Relaxed structures from a DFT study of MoOI adsorbed on Si-terminated Mo5Si3(110)

They can include metastable forms and reference structures, such as a clean host or a free molecule. Learned potentials proposed many of the starting structures, and made any amorphous part.

A slab (IMo31OSi24), relaxed in rev-vdW-DF2 with the first 21 atoms held:
57
Lattice="10.0396 0 0 -0.743 10.012 0 0 0 22.5" pbc="T T F"
Si 9.141 0.834 6
Si 7.344 2.503 6
Si 5.547 4.172 6
Si 3.75 5.84 6
Si 1.953 7.509 6
Si 0.156 9.178 6
Mo 6.842 0.161 7.01
Mo 1.4 1.508 7.01
Mo 3.248 3.498 7.01
Mo 7.846 4.845 7.01
Mo -0.346 6.835 7.01
Mo 4.251 8.183 7.01
Si 4.121 0.834 7.129
Si 0.527 4.172 7.129
Si 6.973 7.509 7.129
Mo 8.93 2.409 8.058
Mo 5.758 2.597 8.058
Mo 5.335 5.746 8.058
Mo 2.164 5.935 8.058
Mo 1.741 9.083 8.058
Mo 8.61 9.272 8.058
Si 0.772 0.838 9.376
Si 7.483 0.812 9.398
Mo 3.242 1.653 9.425
Mo 1.415 3.343 9.423
Si 3.866 4.17 9.371
Si 7.228 4.164 9.382
Mo -0.347 4.988 9.444
Mo 7.885 6.659 9.363
Si 0.274 7.514 9.418
Si 3.619 7.522 9.416
Mo 6.085 8.329 9.437
Mo 5.01 0.004 9.45
Mo 8.898 2.435 10.743
Mo 5.755 2.579 10.725
Mo 2.144 5.948 10.747
Mo 8.652 9.271 10.743
Mo 5.309 5.715 10.75
Mo 1.766 9.082 10.775
Si 7.054 7.311 11.581
Mo 1.398 1.494 11.733
Mo 3.242 3.498 11.728
Mo 6.789 0.189 11.82
Si 4.071 0.887 11.816
Si 0.577 4.12 11.799
Mo 7.847 4.779 11.821
Mo -0.326 6.778 11.894
Mo 4.303 8.196 11.898
Si 9.188 0.895 12.808
Si 7.314 2.482 12.836
Si 5.51 4.123 12.784
Si 3.745 5.809 12.777
Si 1.989 7.52 12.811
Si 0.164 9.224 12.902
O 5.664 8.878 13.312
Mo 7.788 8.597 13.393
I 8.588 6.032 14.36

A slab (IMo31OSi24), relaxed in rev-vdW-DF2 with the first 21 atoms held:
57
Lattice="10.0396 0 0 -0.743 10.012 0 0 0 22.5" pbc="T T F"
Si 9.141 0.834 6
Si 7.344 2.503 6
Si 5.547 4.172 6
Si 3.75 5.84 6
Si 1.953 7.509 6
Si 0.156 9.178 6
Mo 6.842 0.161 7.01
Mo 1.4 1.508 7.01
Mo 3.248 3.498 7.01
Mo 7.846 4.845 7.01
Mo -0.346 6.835 7.01
Mo 4.251 8.183 7.01
Si 4.121 0.834 7.129
Si 0.527 4.172 7.129
Si 6.973 7.509 7.129
Mo 8.93 2.409 8.058
Mo 5.758 2.597 8.058
Mo 5.335 5.746 8.058
Mo 2.164 5.935 8.058
Mo 1.741 9.083 8.058
Mo 8.61 9.272 8.058
Mo 5.006 0.005 9.45
Si 0.76 0.832 9.374
Si 7.463 0.843 9.379
Mo 3.229 1.653 9.424
Mo 1.402 3.349 9.428
Si 3.877 4.16 9.38
Si 7.215 4.165 9.373
Mo -0.357 4.989 9.424
Mo 7.852 6.683 9.411
Si 0.265 7.511 9.374
Si 3.631 7.508 9.382
Mo 6.084 8.331 9.438
Mo 5.768 2.565 10.726
Mo 5.317 5.778 10.736
Mo 2.159 5.92 10.711
Mo 1.751 9.067 10.733
Mo 8.564 9.273 10.744
Mo 8.945 2.417 10.756
Mo 1.375 1.533 11.716
Mo 3.254 3.486 11.742
Mo 7.867 4.848 11.71
Mo -0.343 6.833 11.723
Mo 6.86 0.105 11.788
Si 4.015 0.837 11.783
Si 0.533 4.174 11.847
Si 7.019 7.452 11.787
Mo 4.251 8.153 11.835
Si 9.161 0.844 12.81
Si 5.626 4.253 12.797
Si 3.699 5.798 12.794
Si 1.916 7.486 12.773
Si 0.146 9.177 12.75
Si 7.364 2.552 12.884
Mo 4.972 2.053 13.754
I 5.103 9.371 14.299
O 4.245 2.298 15.272

A slab (IMo31OSi24), relaxed in rev-vdW-DF2 with the first 21 atoms held:
57
Lattice="10.0396 0 0 -0.743 10.012 0 0 0 22.5" pbc="T T F"
Si 9.141 0.834 6
Si 7.344 2.503 6
Si 5.547 4.172 6
Si 3.75 5.84 6
Si 1.953 7.509 6
Si 0.156 9.178 6
Mo 6.842 0.161 7.01
Mo 1.4 1.508 7.01
Mo 3.248 3.498 7.01
Mo 7.846 4.845 7.01
Mo -0.346 6.835 7.01
Mo 4.251 8.183 7.01
Si 4.121 0.834 7.129
Si 0.527 4.172 7.129
Si 6.973 7.509 7.129
Mo 8.93 2.409 8.058
Mo 5.758 2.597 8.058
Mo 5.335 5.746 8.058
Mo 2.164 5.935 8.058
Mo 1.741 9.083 8.058
Mo 8.61 9.272 8.058
Mo 5.01 0.012 9.438
Si 0.789 0.832 9.374
Si 7.462 0.836 9.382
Mo 3.242 1.66 9.411
Mo 1.411 3.355 9.424
Si 3.879 4.178 9.373
Si 7.216 4.183 9.38
Mo -0.348 4.995 9.428
Mo 7.865 6.69 9.425
Si 0.294 7.512 9.375
Si 3.631 7.5 9.379
Mo 6.088 8.338 9.45
Mo 8.934 2.424 10.711
Mo 5.776 2.565 10.737
Mo 5.325 5.779 10.726
Mo 1.787 9.083 10.745
Mo 8.6 9.289 10.734
Mo 2.148 5.926 10.756
Mo 1.397 1.51 11.723
Mo 3.226 3.495 11.71
Mo 7.839 4.858 11.741
Mo -0.321 6.81 11.716
Mo 6.843 0.191 11.834
Si 4.074 0.891 11.788
Si 0.521 4.169 11.848
Si 7.079 7.507 11.783
Mo 4.233 8.239 11.789
Si 9.178 0.858 12.773
Si 7.395 2.546 12.795
Si 5.467 4.092 12.798
Si 1.932 7.499 12.811
Si 0.164 9.178 12.75
Si 3.728 5.792 12.884
Mo 6.121 6.293 13.755
I 5.25 8.985 14.299
O 6.851 6.048 15.272
